Crystal  Symmetry  Case  Method  Result
Ag₁₆PbMg₇Ge₈Se₃₂  P1, triclinic  -  HSEsol  calculated energy gap including spin-orbit interaction 1.53 eV; theoretical density 5.33 g/cm^3; E_compound − E_competing phases 17 meV/atom
(111) Ti₁₆WRu₁₅ surface  Fm-3m, cubic  -  r2SCAN meta-GGA  E_surf 3.03 J/m^2
brannerite-type magnesium metavanadate  C2/m, monoclinic  -  r2SCAN+rVV10  theoretical density 3.76 g/cm^3; E_compound − E_competing phases -8 meV/atom; cohesive energy of the solid 5.90 eV per atom
Li₂GdAlO₄  I-42m, tetragonal  -  HSE06 hybrid DFT  formation energy from the elements -2.84 eV per atom
Sr₄NiOsO₈  Cmmm, orthorhombic  -  r2SCAN meta-GGA  theoretical density 6.34 g/cm^3; E_compound − E_competing phases -2 meV/atom; cohesive energy of the solid 5.40 eV per atom; N(EF) 0.14 per eV per atom
KSr5Mn6O18  P63/mcm  (10-11) surface  r2SCAN meta-GGA  E_surf 1.16 J/m^2
CsRhGeSeS3  R-3  (0001) surface  r2SCAN meta-GGA  E_surf 0.05 J/m^2
(010) Sc₂Ir₃Al₉ surface  Cmcm, orthorhombic  -  r2SCAN meta-GGA  E_surf 1.68 J/m^2